## Hf$_3$Co [Cmcm], neutral Hf-site vacancy (VHf) (15-fold site), 24-atom cell, Co-rich
HSE results
remark: doubtful: it includes the strain energy of another functional's geometry
defect formation energy: 2.96 eV

## Ca2Pd2TeSeO12 [C2]
HISS results
volume: 12.2 Å³/atom